First-principles data

Calculations on 3C-CSi (F-43m, #216) with PBE+D3 (remark: doubtful: it includes the strain energy of another functional's geometry) yield a relative total energy (R3m phase taken as zero) of -0.38 meV per atom.